| Formula | Space group | System | Method | Bader charge of one Zr atom 3.7 Å from the defect center [e] | Bader charge of one O atom 4.8 Å from the defect center [e] | Bader charge of one Zr atom 5.5 Å from the defect center [e] |
|---|---|---|---|---|---|---|
| ordered Hf0.5Zr0.5O2 | Pc, No. 7 | Ga-N pair (GaHf–NO), polar orthorhombic polymorph, (001) planes occupied alternately by hafnium and zirconium, defect of net charge +2 at the oxygen position 2.12 to 2.24 Å from 2 Hf and 2.15 to 2.26 Å from 2 Zr | DFT-r2SCAN | 2.69 | -1.31 | 2.69 |